CuCoO2 delafossite
functional: r2SCAN+U
calculated E_g (direct): 2.01 eV

MnGeF6 [R-3, No. 148]
functional: r²SCAN
calculated E_g (direct): 3.26 eV